Simulation summary

With r²SCAN+rVV10, we obtain for tetragonal Rb2CdSiSe4 (space group No. 121) a calculated band gap of 2.91 eV. With r2SCAN meta-GGA, we obtain for cubic Sc2OsAu (space group No. 225) a spin polarisation of the current, negative for the minority spin of 0.00 %, a lowest plasma frequency of any direction of 5.90 eV, a highest plasma frequency of any direction of 5.90 eV, a resistivity times mean free path of 9.7 10⁻¹⁶ Ω m², a resistivity times mean free path, along the best axis of 9.7 10⁻¹⁶ Ω m² and a resistivity times mean free path, along the worst axis of 9.7 10⁻¹⁶ Ω m². With r²SCAN+rVV10 with independent particles and HSE06's gap, we obtain for orthorhombic BaIn2Sb4 (space group No. 62) a spread of the onset of absorption between polarisations of 0.26 eV, an electronic permittivity by independent particles of 20.03, a limiting solar efficiency of a film 500 nm thick of 14.7 % and an absorption coefficient at 589 nm of 62.11 per μm. Calculations on orthorhombic Sc6MgRu5 (space group No. 71) with r2SCAN meta-GGA yield a shear modulus of 51 GPa and a Young's modulus of 134 GPa. With r²SCAN+rVV10, we obtain for orthorhombic Au2S3 (space group No. 43) a calculated band gap of 1.21 eV. With r2SCAN meta-GGA, we obtain for cubic Y3MgC (space group No. 221) a shear modulus of 51 GPa and a Young's modulus of 122 GPa. With phonons alone in r²SCAN, at 300 K, we obtain for BaAg3Al5 (space group Cmcm) a mean free path of electrons at 300 K in r2SCAN of 6.9 nm. With r²SCANh, we obtain for triclinic BaY2(SeO3)4 (space group No. 2) a volume of 17.5 Å³ per atom. Calculations on tetragonal ordered MgSe0.2S0.8 (space group No. 139) with r2SCAN meta-GGA yield a shear modulus of 55 GPa and a Young's modulus of 132 GPa. With perturbation theory (r²SCAN), we obtain for trigonal Li2CdO2 (space group No. 164) an electronic permittivity, as AMSET was given it of 3.8. Calculations on Ta3GaSi (space group Pmc21) (spin-orbit: if heavy) with Ziman's formula (on r²SCAN's electron-phonon coupling, with PBEsol's spin-orbit correction) yield a rise of the phonon-limited resistivity with temperature at 300 K in r2SCAN, with any correction for spin-orbit coupling of 0.364 % per K. Calculations on padmaite (BiPdSe) with r²SCAN+rVV10 yield a density of 9.67 g/cm³, an energy above competing phases of -31 meV/atom, a cohesive energy of 3.63 eV/atom and a states at Fermi level of 0.392 per eV per atom. Experimentally, it has a density of 9.86 g/cm³ (padmaite).